Computed values

F₂ adsorbed on the clean Pd(111) surface, coverage 0.95 per nm², reacted: split into 2 × F (on Pd), 1 F-F bond opened by vdW-DF2 => shortest F_ads–Pd_surf bond distance 2.29 angstrom